{"formula": "AlGaNiFe", "sg": "Pmmm", "xc": "r2SCAN + spin-orbit coupling", "anisotropy constant K [MJ/m³]": 0.096, "magnetocrystalline energy [meV per magnetic atom]": 0.029}
{"formula": "ZnCo2Si", "sg": "Fm-3m", "xc": "r2SCAN + spin-orbit coupling", "anisotropy constant K [MJ/m³]": -0.17, "magnetocrystalline energy [meV per magnetic atom]": -0.022}
{"formula": "Pd8MnV2", "sg": "C2/m", "xc": "r2SCAN + spin-orbit coupling", "orbital moment per V atom for M ∥ [−0.05 0 1] [μ_B]": 0.022, "orbital moment per Mn atom for M ∥ [−0.05 0 1] [μ_B]": 0.015, "orbital moment per V atom for M ∥ [1 0 0.85] [μ_B]": 0.006, "orbital moment per Mn atom for M ∥ [1 0 0.85] [μ_B]": 0.017}
{"formula": "KOsTeO6", "sg": "P312", "xc": "DFT-r2SCAN", "principal EFG component V_zz at the Os site [×10²¹ V/m²]": 8.85, "η of the EFG at Os": 0.13}
{"formula": "Sn2In6Mg", "sg": "P-3m1", "xc": "DFT-r2SCAN", "energy above the hull (EAH) [meV/atom]": 92}
{"formula": "InBi3S6", "sg": "R3m", "case": "holes", "xc": "r2SCAN + spin-orbit coupling", "remark": "The undoped crystal's own electrons and holes change the coefficient by 10 μV/K or more up to 10¹⁸ per cm³ at 600 K and up to 10¹⁹ at 900 K, and the second set's often at heavier doping and lower temperature too. Those values, of which some even have their sign reversed, hang on the gap, and on giving electrons and holes the same relaxation time. r2SCAN usually makes a gap too narrow. HSE06 gives these bands a gap of 0.81 eV", "Seebeck coefficient at 900 K and a carrier concentration of 1e+18 cm⁻³ [uV/K]": -128}
{"formula": "CaSr2", "sg": "P-3m1", "xc": "DFT-r2SCAN", "magnetisation μ_0M [T]": 0.002, "spin polarization ratio at the Fermi level [%]": 9}
{"formula": "Sn3IrMg", "sg": "C2/m", "xc": "DFT-r2SCAN", "abs(C_Q) for Ir [MHz]": 140, "highest-frequency Ir NQR line [MHz]": 73.3}